DFT results

| crystal | system | functional | remark | result |
|---|---|---|---|---|
| substitutional N on the O site in the TaC(001)/m-HfO2(001)/TaC(001) metal–insulator–metal stack | 2.1 Å from the outermost atomic plane of the electrode at interface 1, coordinated by 2 Hf and 1 Ta, 7.5×10¹³ cm⁻² | r2SCAN meta-GGA | one site in one model; not checked against measurements | formation energy at the electrode's Fermi level (against N2 molecules and O2 molecules) 3.05 eV |
| 4H-SiC (P63mc) with Bi on 2.78% of the C sites (1.3×10²¹ cm⁻³) | periodic array of neutral dopants, site beside 4 Si (hexagonal), at the undoped r2SCAN lattice, site symmetry 3m, no spin-orbit coupling | TASK on r2SCAN geometries | not checked against measurements; another form is close in energy, and other methods may prefer it; one dopant per cell can't show mixed charge states | number of free electrons per dopant 1 |
| aqueous cleavage of the Si-O bond of Si(OH)2-O in the ring Si(OH)2O(Si(OH)2O) (a cluster model of strained SiO2) by HF with H3O⁺ | microsolvated by 3 additional H2O, c(preassociated etchant) = 1 mol/L, associative path | LC-ωPBE-D3(BJ)/SMD//B3LYP-D4 | this method missed its lab check | Gibbs energy barrier at 25 °C (largest rise from the reactants or any minimum reached first) 35.7 kJ/mol; log10 of the Eyring rate per bond in s⁻¹ (25 °C, 1 mol/L of preassociated etchant) 6.5 |
| bare, unpassivated (110) RuAl | surface Al atom (bonded to 6 Ru and 4 Al, and to W of the adsorbate; 0.1 Å below the adsorbate-free surface's top heavy atom; one of 2 alike) beside reacted WCl6 (split into Cl4W (on Al and Ru) and 2 × Cl (on Al and Ru)), adsorbed at a surface density of 1.00 × 10¹⁴ per cm² | r2SCAN ΔSCF on r2SCAN+rVV10 geometries | its lab check passed, but had no case like this; other products may be lower | core-level Al 2p3/2 binding-energy shift (relative to the substrate's own line) 0.37 eV; initial-state part of the Al 2p3/2 shift (relative to the substrate's own line) 0.54 eV; final-state (screening) part of the Al 2p3/2 shift (relative to the substrate's own line) -0.17 eV |
| a-In–Ga–Zn–O with cation ratio In:Ga:Zn = 4:2:3 | O atom (neighbours Ga at 1.84 Å (which has 4 O), Ga at 1.86 Å (4 O), In at 2.12 Å (6 O)), pristine, quenched model 5 | r2SCAN meta-GGA | not checked against measurements; a learned potential made the glass | initial-state O 1s binding-energy shift (relative to its element's mean in the defect-free film) 0.00 eV |
| gaseous SiH(NH2)3⁺ | doublet, cation of: triaminosilane | ωB97X-D3(BJ) | - | zero-point energy 2.373 eV |
| monoclinic ZrO2 | vacancy-vacancy pair (V_O–V_O), charge +1, spin 1/2, on the O site with 4 Zr at a mean 2.21 Å and the O site with 3 Zr at a mean 2.09 Å, about C1 symmetry, nucleus: O with 4 Zr at 2.12 to 2.34 Å, 4.43 Å from the atom with the most spin | PBEsol on HSE06 geometries | - | isotropic ¹⁷O hyperfine coupling a -5.08 MHz; axial ¹⁷O hyperfine coupling b (A∥ = a + 2b) -3.72 MHz; quadrupole coupling eQVzz/h of ¹⁷O 0.53 MHz; net spin on the atom (in its Voronoi cell) 0.063 electrons |
| F adsorbed on clean Cu(111), coverage 27.3 nm⁻² | reaction 1/2 F2(g) → F(surface), lateral cell area of 0.66 nm² | r2SCAN+rVV10 | this method missed its lab check; a rebuilt layer, which a real surface needn't reach | mean reaction energy (from zero up to this coverage) -2.83 eV; mean reaction energy (from 18.2 per nm² up to this coverage) -2.72 eV |
| cubic GaSb | aluminum substituting for gallium | r2SCAN+rVV10 | - | Bader charge of the Al atom (defect charge 0) 1.84 e |
| wet-etch step in which H3PO4 in water breaks the Si-O bond of the SiO2 cluster model SiF3-OSiH3 | microsolvated by 3 extra waters, 1 mol/L etchant, associative route | DLPNO-CCSD(T)/CBS//B3LYP-D4 plus ωB97M-V/SMD solvation | this method missed its lab check | Gibbs energy barrier at 25 °C (largest rise from the reactants or any minimum reached first) 67.0 kJ/mol; log10 of the Eyring rate per bond in s⁻¹ (25 °C, 1 mol/L of etchant) 1.1 |
| gas-phase reaction ZnBr2 + H2O → ZnBr(OH) + HBr | - | r2SCAN-D4//PBE0-D3(BJ) | not checked against measurements | reaction enthalpy at 298 K 98.5 kJ/mol |
| gas-phase dissociative ionization e⁻ + RhCp(C2H4)2 → Rh(C2H4)2⁺ + Cp + 2 e⁻ | - | PBE0-D3(BJ)//ωB97X-D3(BJ) | not checked against measurements; a ground state's spin is unsure | thermochemical threshold energy at 0 K 10.23 eV |